AlFeGe in P4/nmm / PET-OMat-S (machine-learned potential) / lowest optical phonon at the zone centre (negative if imaginary) 149.9 cm⁻¹
ZnNiIrSr in R3m / DFT (PBEsol) / lowest optical phonon at the zone centre (negative if imaginary) 71.01 cm⁻¹
SnY2C in R-3m / PET-OMat-S (machine-learned potential) / lowest optical phonon at the zone centre (negative if imaginary) 66.12 cm⁻¹
SnMgK2Te4 in I-42m / DFT (PBEsol) / lowest optical phonon at the zone centre (negative if imaginary) 46.86 cm⁻¹
Co2Rh3Ru in P3m1 / MACE-MPA-0 (machine-learned potential) / lowest optical phonon at the zone centre (negative if imaginary) 69.33 cm⁻¹
Ta5Ru in C2/m / MACE-MPA-0 (machine-learned potential) / lowest optical phonon at the zone centre (negative if imaginary) 110.3 cm⁻¹
Mo2WSe3Te3 in Cm / PET-OMat-S+D3(BJ) (machine-learned potential) / lowest optical phonon at the zone centre (negative if imaginary) 74.31 cm⁻¹
ReMo4S8Se2 in Cm / rVV10 / lowest optical phonon at the zone centre (negative if imaginary) 58.72 cm⁻¹